Calculated properties

Within r2SCAN, BP (#216) ([111] tensile deformation with full transverse and shear relaxation) is found to have a B-P bond length (most elongated bond of this type) under a tensile strain of 12.5% of 2.220 angstrom, a B-P bond length (most elongated bond of this type) under a tensile strain of 15% of 2.294 angstrom and a B-P bond length (most elongated bond of this type) under a tensile strain of 17.5% of 2.377 angstrom.